Calculated properties

According to LDA, SnGe [F-43m] (remark: doubtful) has a DOS near EF (about ±0.2 eV) of 0.020 states/eV per atom. According to LDA, Cs₂Pb₂Cl₃Br₃ [#47] has a heat of formation of -1.58 eV atom⁻¹. At the PBE level, the (100) surface of CoNi2Si6 [I4/mmm] (5.7 Å film) shows a specific surface energy of 1.50 J m-2. At the PBE level, fluorine on the oxygen site (site 1 of 3) in Ta₂O₅ [#65] (1 out of 20) (remark: doubtful) shows a ΔE_sub of -0.21 eV.